Computed values

At the DFT-LDA level, CoAsO4(110) (No. 74) (8.0 Å film) (remark: doubtful: it includes the strain energy of another functional's geometry) shows a surface energy per unit area of 1.3 J/m^2.